First-principles data

compound  case  functional  remark  BE(F 1s) relative to E_vac of the surface prior to adsorption (single-line experimental calibration) [eV]
dimer-reconstructed Si0.5Ge0.5(100) bearing OH on Si and H on Ge in all dimers, in an alternating left-right pattern along the row  F atom (in F4S, which has no bond to the surface; bonded to S; one of 2 alike) of reacted SF6 (split into F4S (with no bond to the surface) and 2 × F (on Si)), surface coverage 0.82 nm⁻²  PBEsol ΔSCF on r2SCAN+rVV10 geometries  its lab check passed, but had no case like this; one random arrangement of the alloy; other products may be lower; less sure, as electrons probably drifted into a level that the hole pulls down  692.64